[HSE06] N on O's site in amorphous In-Zn oxide (In:Zn = 1:2), at an O site originally bonded to Zn at 2.02 Å, Zn at 2.04 Å, In at 2.09 Å, In at 2.16 Å (remark: a learned potential made the glass; not checked against measurements, and a related check on crystals missed; one site in one model): transition level above valence band (+1/-1) = 1.63 eV
[RPBE on rescaled PBEsol geometries] Mo (molybdenum) (Im3̄m), (433) surface plane, off-cut from (211), not reconstructed (remark: not checked against measurements): surface energy = 2.84 J/m²; vs observed: Mo (Im-3m): mean surface energy = 1.96 J/m² (solid at melting point)
[HSE06] α-quartz silicon dioxide (P3₂21), Nᵢ center, charge -2, spin 1/2, about C1 symmetry, nucleus: O with 2 Si at 1.59 to 1.62 Å, 3.1 Å from the atom with the most spin (remark: this charge is never the stable one): isotropic ¹⁷O hyperfine coupling a = -3.09 MHz, axial ¹⁷O hyperfine coupling b (A∥ = a + 2b) = -0.74 MHz, quadrupole coupling eQVzz/h of ¹⁷O = -5.56 MHz, field-gradient asymmetry η = 0.08, net spin on the atom (in its Voronoi cell) = 0.005 electrons, net p spin on the atom (in its PAW sphere) = 0.002 electrons
[r²SCAN] amorphous 5:1:3 indium-gallium-zinc oxide, In atom (with a share of the trapped electrons; neighbours O at 2.03, 2.23, 2.25, 2.25 and 2.30 Å; nearest metal Zn at 2.79 Å; 2.03 Å from the defect) at an O vacancy (charge 0; the missing O was bonded to 3 In and 1 Zn; nearest metals Zn at 1.6 Å, In at 2.0 Å, In at 2.2 Å, In at 2.4 Å and In at 3.6 Å) (remark: a learned potential made the glass; it may ionize in a larger cell): gain of s electrons in the atom's sphere (relative to the same atom without the defect) = 0.06
[r2SCAN with HSE06 band edges] monoclinic hafnia, Ca_Hf center (remark: a further charge may be stable): highest stable charge = 0.00 e, lowest stable charge = -2 e
[LAK on r2SCAN geometries] amorphous In-Ga-Zn oxide (In:Ga:Zn = 1:2:1), O atom (bonded to 1 Ga and 2 Zn; 2.50 Å from the defect) at an O vacancy holding two H (charge 0; as two H on metals; the missing O was bonded to 1 In, 2 Ga and 1 Zn; nearest metals Ga at 1.8 Å, Ga at 2.1 Å, In at 2.1 Å, Zn at 2.6 Å and Zn at 3.6 Å) (remark: such values missed their lab check; a learned potential made the glass): quadrupole coupling C_Q of ¹⁷O = 4.13 MHz
[r2SCAN on HSE06 geometries] baddeleyite (zirconium dioxide), Cu_Zr center, charge +2, spin 3/2, about C1 symmetry, nucleus: Zr with 7 O at 2.04 to 2.36 Å, 2.36 Å from the atom with the most spin (remark: a lower, rearranged state exists; the ground state is unsure): net spin on the atom (in its Voronoi cell) = -0.018 electrons
[PBEsol] single Mo adatom on a 1-ML pseudomorphic Cu overlayer on Rh(111) (remark: the adatom is metastable, as it's lower once it enters or rearranges the surface; it's partly embedded in the top layer; the added element's arrangement is assumed): distance to the nearest Rh atom (at its lowest site) = 2.21 Å, height above the clean surface's outermost atom (at its lowest site) = 0.08 Å, Bader charge (at its lowest site) = 0.70 e, magnitude of its Hirshfeld spin moment (at its lowest site) = 0.00 μB
[HSE06 (relaxed in HSE06)] O₂ as a molecular interstitial in a low-density model of amorphous InGaZnO₄ at 4.75 g/cm³, void-adjacent site where it sits as triplet O₂ in charge state 0, neither O bonded to a metal (remark: a learned potential made the glass; not checked against measurements, and a related check on crystals missed; one site in one model; includes a lasting rearrangement of the glass): transition level below conduction band (-1/-2) = 0.07 eV
[LDA] perovskite modification of BaSnO₃, (001) film at +1% biaxial strain, space group Fmmm (remark: not checked against measurements; its symmetry isn't settled): strain energy relative to the stress-free cell = 13.1 meV per formula unit, mean in-plane stress (positive if tensile) = 3.1 GPa
[LAK on r2SCAN geometries] amorphous Ga-Zn oxide (Ga:Zn = 1:1), Ga atom (bonded to 4 O; 3.77 Å from the defect) at interstitial H (charge +1; as a hydroxyl; nearest metals Zn at 2.3 Å, Zn at 2.4 Å, Zn at 2.5 Å, Zn at 2.8 Å and Zn at 3.2 Å) (remark: such values missed their lab check; a learned potential made the glass): quadrupole coupling C_Q of ⁷¹Ga = 17.1 MHz
[PBEsol] Σ13 (320)[001] symmetric tilt grain boundary in rutile SnO2 (remark: from thin grains and few k-points, so it can be tenths of an eV off; may depend on the cell's size): highest occupied level relative to the bulk valence band maximum = -0.07 eV, lowest empty level relative to the bulk conduction band minimum = -0.17 eV
[HSE06 on r2SCAN geometries] a-GaZnO (Ga:Zn = 1:2), Zn atom (neighbours O at 1.90, 1.92 and 1.93 Å; nearest metal Zn at 2.94 Å; 2.36 Å from the defect) at an O vacancy (charge +1; the missing O was bonded to 4 Zn; nearest metals Zn at 1.8 Å, Zn at 2.4 Å, Zn at 2.5 Å, Zn at 2.5 Å and Ga at 3.2 Å) (remark: not checked against measurements; a learned potential made the glass; the isotropic part lacks core polarization; this form is never the stable one in HSE06): isotropic ⁶⁷Zn hyperfine coupling = 34.5 MHz, principal ⁶⁷Zn hyperfine value (smallest in size) = 28.4 MHz, principal ⁶⁷Zn hyperfine value (middle in size) = 30.9 MHz, principal ⁶⁷Zn hyperfine value (largest in size) = 44.2 MHz
[rev-vdW-DF2//r2SCAN+rVV10] bare (0001) face of ruthenium, reaction Ru(tmm)(CO)3 → C7H5O3Ru* + H* (by C-H scission; Ru(tmm)(CO)3 = tricarbonyl(trimethylenemethane)ruthenium) at a full inhibitor layer of iodoethane (bound by EtI → C2H4* + I* + ½ H2; 2.5 per nm²), lateral cell area: 1.57 nm² (remark: not checked against measurements; an unconfirmed saddle): transition-state energy (relative to the separated reactants) = 0.79 eV, activation barrier (from the adsorbed state) = 1.33 eV, shift of the transition-state energy by the inhibitor (inhibited less uninhibited surface, each at its best site) = 3.83 eV
[ωB97X-D3(BJ)] gaseous WO2H(OiPr)⁻, doublet, anion of: hydrido(isopropoxo)dioxotungsten: Hirshfeld spin population on the lone H on the central W = 0.04, Hirshfeld spin population on the isopropoxo ligand = 0.11
[PBEsol] HfO₂:(Gd,Ta) in the polar Pca2₁ phase, on 12.5% and 12.5% of cation sites respectively, fully relaxed, single Hf₂₄Gd₄Ta₄O₆₄ SQS (remark: not checked against measurements): mean optical permittivity = 5.23
[r²SCAN] amorphous 1:3:6 indium-gallium-zinc oxide, Ga atom (neighbours O at 1.82, 1.83, 1.91 and 2.21 Å; nearest metal Zn at 3.02 Å; 1.85 Å from the defect) at an O vacancy (charge +1; the missing O was bonded to 1 Ga and 2 Zn; nearest metals Zn at 1.8 Å, Ga at 1.8 Å, Ga at 2.8 Å, Zn at 2.9 Å and Zn at 3.4 Å) (remark: a learned potential made the glass; it may ionize in a larger cell; this form is never the stable one in HSE06): net s spin on the atom (in its PAW sphere) = 0.043 electrons, net p spin on the atom (in its PAW sphere) = 0.050 electrons, net d spin on the atom (in its PAW sphere) = 0.007 electrons
[r2SCAN+rVV10] AlMe3 adsorbed on bare Cu(110), molecular adsorption, coverage 0.93 nm⁻² (remark: this method missed its lab check): adsorption energy (against half a free Al2Me6 molecule) = -1.32 eV
[DD-PBE0 on HSE06 geometries] rutile germania (P4₂/mnm), N_O center, charge 0, spin 1/2, about C2v symmetry, nucleus: N with 3 Ge at 1.91 to 1.93 Å, part of the defect and with the most spin: isotropic ¹⁴N hyperfine coupling a = 34.0 MHz, axial ¹⁴N hyperfine coupling b (A∥ = a + 2b) = 42.4 MHz, quadrupole coupling eQVzz/h of ¹⁴N = 3.90 MHz, net spin on the atom (in its Voronoi cell) = 0.900 electrons
[LAK on r2SCAN geometries] a-Ga₂O₃, O atom (bonded to 3 Ga; 3.82 Å from the defect) at an O vacancy (charge 0; the missing O was bonded to 3 Ga; nearest metals Ga at 1.4 Å, Ga at 1.6 Å, Ga at 2.1 Å, Ga at 3.0 Å and Ga at 3.4 Å) (remark: such values missed their lab check; a learned potential made the glass): quadrupole coupling C_Q of ¹⁷O = 4.82 MHz
[r²SCAN] bcc Mo(110) / 7 atomic planes of N-terminated rock-salt TiN(111) / fcc Cu(111) junction, layers given from bottom to top, coincidence supercell of 10:9:12 surface cells, strain ≤ 1.9%, close-packed directions rotated by 0° then 29° from one crystal to the next (remark: an idealized interface): interlayer spacing (between the TiN and the upper Cu) = 1.76 Å, shortest N-Cu distance (between the TiN and the upper Cu) = 1.94 Å, shortest Ti-Cu distance (between the TiN and the upper Cu) = 2.79 Å
[HSE06-D3(BJ)//r2SCAN+rVV10] Si(001) 2×1 surface without co-adsorbates, reaction CH3* + H* → CH4(g) (recombinative desorption) at neighbouring atoms of two dimers in one row (Ge-CH3 and Ge-H), 2.36 nm² slab cell (remark: r2SCAN+rVV10 missed its lab check on barriers; the reference surface relaxed to a lower form): activation barrier = 2.39 eV, reverse barrier (from the adsorbed products) = 1.81 eV
[DD-r2SCAN] Si (silicon), Feᵢ center, μ_tot(q = +1) = 3 μB, μ_tot(q = 0) = 2 μB (remark: this level is far from its measurements; such barriers missed their lab check, and real ones can be far lower): Marcus capture barrier (electron capture at charge +1) = 0.74 eV, Marcus capture barrier (hole capture at charge 0) = 0.44 eV
[detailed balance with unit sticking on r2SCAN+rVV10//rev-vdW-DF2] cyclo[CH(CH3)CH2CH2CH2CH2] adsorbed on Pt(111) (remark: the same calculation in rev-vdW-DF2 missed its lab check on binding energies): log10 of the desorption rate constant in s⁻¹ (200 °C) = 6.2, log10 of the desorption rate constant in s⁻¹ (300 °C) = 8.0, log10 of the desorption rate constant in s⁻¹ (400 °C) = 9.3
[r2SCAN+rVV10] a 2-atom Ta cluster on bare α-Al2O3(0001), unreacted with the surface (remark: this method missed its lab check): energy of the heaped or upright form less the flat-lying form = 0.82 eV
[r²SCAN] amorphous 2:1:2 indium-gallium-zinc oxide, Zn atom (bonded to 5 O; 2.58 Å from the defect) at interstitial H (charge +1; as a hydroxyl; nearest metals Zn at 2.5 Å, Zn at 2.6 Å, In at 2.8 Å, Zn at 2.9 Å and Zn at 3.0 Å) (remark: such values missed their lab check; a learned potential made the glass): quadrupole coupling C_Q of ⁶⁷Zn = 12.4 MHz, field-gradient asymmetry η = 0.84
[HSE06 on r2SCAN+rVV10 geometries] Al₀.₇₅Sc₀.₂₅N:Ga (25 cat%), layered hexagonal structure with the layers fixed flat, fully relaxed, single Al₂₄Sc₁₂Ga₁₂N₄₈ SQS (remark: not checked against measurements): energy relative to the wurtzite phase = 187.4 meV per formula unit
[DD-r2SCAN] 4H-silicon carbide (P6₃mc), V_C center, C k-site, spin moment 1 μB at q = +1, 0 μB at q = 0, not the ground-state structure at q = 0 but a metastable one: mass-weighted displacement ΔQ between the charge states (+1/0) = 1.82 amu^½ Å, largest displacement of an atom between the charge states (+1/0) = 0.16 Å
[HSE06] tungsten on the indium site with added hydrogen near the interface of a-HfO₂ on a-In₃GaZn₂O₈, 3.0 Å deep in a-In₃GaZn₂O₈, measured from interface 1 (remark: one site in one model; the passivant doesn't stay bonded at the defect; not checked against measurements): binding energy (positive if bound) relative to a free H atom (charge +3 before and after) = 2.56 eV, binding energy (positive if bound) relative to a free H atom (Fermi level at the VBM of amorphous In3GaZn2O8) = 4.82 eV, binding energy (positive if bound) relative to a free H atom (Fermi level at mid-gap of amorphous In3GaZn2O8) = 3.69 eV, binding energy (positive if bound) relative to a free H atom (Fermi level at the CBM of amorphous In3GaZn2O8) = 2.29 eV
[r2SCAN+rVV10] 1,2,4-triazole adsorbed on β-Si3N4(0001) with 6.0 NH2 and 6.0 NH per nm², molecular adsorption, coverage 0.67 nm⁻²: net Bader charge on the adsorbate = -0.07 e, vacuum level shift on adsorption = 0.68 eV
[harmonic transition-state theory on optB88-vdW//rev-vdW-DF2] the reaction Hf(CH3)2* → Hf(CH2)(CH3)* + H* on Hf/N-terminated HfN(100) (remark: the same calculation in rev-vdW-DF2 missed its lab check on barriers; the program warned about an electronic state; the barrier may be too low, as DFT didn't follow the whole path): log10 of the forward rate constant in s⁻¹ (200 °C) = 6.2, log10 of the forward rate constant in s⁻¹ (300 °C) = 7.4, log10 of the forward rate constant in s⁻¹ (400 °C) = 8.2, log10 of the backward rate constant in s⁻¹ (300 °C, per site at unit coverages) = 5.7
[transition-state theory with Eckart tunneling on r2SCAN-D4//ωB97X-D3(BJ)] gas-phase reaction HCl + SiH3OSiOSiH3 → SiHCl(OSiH3)2, second reactant: a molecular model of a twofold Si, which is a silylene; surface modeled: silica (remark: not checked against measurements): log10 of the rate constant in cm³ molecule⁻¹ s⁻¹ (100 °C, high-pressure limit) = -14.6, log10 of the rate constant in cm³ molecule⁻¹ s⁻¹ (200 °C, high-pressure limit) = -14.3, log10 of the rate constant in cm³ molecule⁻¹ s⁻¹ (300 °C, high-pressure limit) = -14.1, log10 of the rate constant in cm³ molecule⁻¹ s⁻¹ (400 °C, high-pressure limit) = -13.9